Computed values

When B diffusion along the Σ17 (530)[001] symmetric tilt grain boundary in bcc W is calculated with DFT (PBEsol) (remark: the same calculation in r2SCAN missed its lab check), the boron interstitial migration energy in the [001] direction is 2.77 eV and the boron interstitial migration energy in the [35̄0] direction is 2.98 eV.

We ran DD-r2SCAN on a defect pair of a Li atom occupying an Al lattice site and a Ge atom occupying an Al lattice site in 2H-AlN (most favourable atomic arrangement for each defect charge) (remark: not checked against measurements) and found that its P_min (q = -1, EF at VBM), lowest principal value of the elastic dipole tensor Pij (P > 0 for expansion) is -2.4 eV, its middle eigenvalue of the elastic dipole tensor, charge state -1, EF at the valence band maximum (positive for lattice expansion) is 8.4 eV and its largest elastic dipole eigenvalue at charge -1, Fermi energy at the valence-band maximum (positive if the lattice expands) is 8.7 eV.

We ran DFT (PBEsol) on O diffusion along the Σ7 (111) twist grain boundary in fcc Cu (remark: the same calculation in r2SCAN missed its lab check) and found that its relative energy of substitutional O, referenced to the most stable O state there is 0.48 eV and its interstitial O energy relative to the most stable O site there is 0.00 eV.

We ran DFT (r2SCAN) on a defect pair of a Si atom occupying an In lattice site and a Be atom occupying an In lattice site in cubic InP (F4̄3m) (charge 0, Cs symmetry, local vibrational mode: the 2nd highest of 12 found about its light atoms) (remark: further local modes may be missing; the cell may be too small) and found that its change in harmonic wavenumber when the defect's silicon-28 atom is replaced by silicon-30 is -0.7 1/cm.

We ran DFT (r2SCAN) on Hf impurity at the Σ7 (213̄0)[0001] symmetric tilt grain boundary in hexagonal close-packed Ru (one segregated atom for every 0.61 nm² of boundary) (remark: only its sign was checked against measurements; the host has moments that may be an artifact) and found that its Rice-Wang change in cleavage work per impurity atom (negative when embrittling), impurity left in place on cleavage is 0.66 eV and its Δ(2γ_int), solute left at its as-cleaved site is 0.17 J/m2.

When the gas-phase dissociative electron attachment e⁻ + NbF4(OtBu) → NbF4⁻ + OtBu is calculated with r2SCAN-D4//ωB97X-D3(BJ) (remark: not checked against measurements), the thermochemical reaction threshold ΔE(0 K) is 2.81 eV.

When NbBr₅ on Si-terminated NbSi₂(101̄2) with 5.2 I atoms per nm² preadsorbed (surface cell area 1.53 nm²) is calculated with rev-vdW-DF2 (remark: an adsorbed state may be short-lived), the shortest Br–Si bond length between adsorbate and surface is 2.59 Å and the longest niobium-bromine bond length in the adsorbate is 2.71 Å.

We ran ωB97M-V//PBE0-D3(BJ) on the gas-phase reaction AlMeCl2 + NH3 → AlMeCl(NH2) + HCl (remark: not checked against measurements) and found that its Gibbs free energy of reaction at 700 K and 1 bar is 65 kJ mol⁻¹.

We ran DFT (PBEsol) on a cluster of 2 Nb atoms on the bare monoclinic HfO₂(1̄11) surface (lowest-lying isomer found, unreacted with the support) (remark: the same calculation in r2SCAN+rVV10 missed its lab check; the program warned about an electronic state) and found that its E_bind per atom, free-atom reference (positive = stable) is 4.73 eV.

When gaseous c-C5F8 (name: octafluorocyclopentene) is calculated with binary-encounter-Bethe (BEB) theory on G0W0 levels//ωB97X-D3(BJ) (remark: not checked against measurements), the total electron-impact ionization cross section at 12 eV is 0.0173 Å², the total electron-impact ionization cross section at 15 eV is 0.312 Å², the total electron-impact ionization cross section at 20 eV is 1.90 Å², the total electron-impact ionization cross section at 30 eV is 6.71 Å², the total electron-impact ionization cross section at 50 eV is 12.5 Å² and the total electron-impact ionization cross section at 70 eV is 15.0 Å².

We ran HSE06-D3(BJ)//r2SCAN+rVV10 on the reaction SiH2Cl* → SiH2* + Cl* (decomposition of an adsorbed fragment; the group's Cl moves to a surface Si atom that is three or more bonds from its site, and its Si atom bonds to a surface Si atom that is two bonds from its site) at the two atoms of one dimer (Si-SiH2Cl and Si-Cl) on otherwise adsorbate-free Si(001) 2×1 surface with one P atom in the subsurface directly under the adsorption site (2.36 nm² surface cell) (remark: r2SCAN+rVV10 missed its lab check on barriers; the reference surface relaxed to a lower form) and found that its Ea (relative to the path's starting point) is 0.23 eV and its activation energy of the reverse reaction is 1.06 eV.

We ran PBEsol on r2SCAN+rVV10 geometries on a shorted metal-ferroelectric-metal structure of Pca2_1 Hf₀.₅Zr₀.₅O₂(001) with Ta-terminated TaN(111) as top and bottom electrodes (thickness 8 cation planes, ordered alloy, rock-salt TaN strained to the film's in-plane lattice, abrupt single-domain, P relative to the cubic fluorite reference, top interface reduced by 1/2 O per outermost cation, P oriented toward the top interface) (remark: not checked against measurements; an electrode reconstructed; an electrode reconstructed in the reference capacitor; includes any change in the interface's reconstruction) and found that its formation energy of the O-deficient interface from the stoichiometric one, referenced to O₂ at 0 K without correction is 5.08 eV per O removed.

When the reaction Ir(C2H4)2(acac)* → Ir(C2H4)(acac)* + C2H4* on Ir(111) precovered with 23.0 B per nm² (1.61 nm² cell, acac: acetylacetonate) is calculated with RPBE//rev-vdW-DF2 (remark: the layer has a lower arrangement that the search missed; the search may have missed a lower arrangement of the layer; DFT didn't follow the whole path), the forward activation barrier from the adsorbed reactant is 1.26 eV and the transition-state energy referenced to the vapour-phase reactant is 0.77 eV.

When an In atom (bonded to 5 O; 3.72 Å from the defect) at an O vacancy (charge +2; the missing O was bonded to 3 In; nearest metals In at 2.5 Å, In at 2.6 Å, In at 2.6 Å, In at 3.4 Å and In at 3.4 Å) in amorphous In-Zn oxide (In:Zn = 5:1) is calculated with DFT (r2SCAN) (remark: such values missed their lab check, which had only other elements; a learned potential made the glass), the C_Q (e²qQ/h) of ¹¹⁵In is -250 MHz and the EFG tensor asymmetry is 0.55.

We ran r2SCAN+rVV10 on the band of the rock of CH3 bonded to Al (the 2nd highest in wavenumber of 4 such; one mode per cell) at the reacting site before the step AlMe2* → AlMe* + Me* (earlier: AlMe3 monomer dissociates at its bond to Me) on pristine amorphous InGaZnO₄ (cell area 1.2 nm²) (remark: not checked against measurements; one small patch, and a learned potential made the glass) and found that its infrared intensity per cell for polarization perpendicular to the surface is 21 km/mol.

We ran optB88-vdW on rev-vdW-DF2 geometries on an ordered monolayer of the carboxylic acid C12H22O2 (R-COOH → RCOO* + ½ H2, R = undec-10-enyl) on bare Co(0001) (4.76 molecules per nm², 1 per cell) (remark: not checked against measurements) and found that its per-molecule reaction energy ΔEr (from the uncoated surface and gaseous reactant, ΔEr < 0 favorable) is -2.33 eV.